[PBEsol+DMFT] perovskite SrFeO3: maximum dynamically screened moment of a d shell in the paramagnetic state = 3.700 Bohr magnetons, largest instantaneous d-shell magnetic moment = 3.868 Bohr magnetons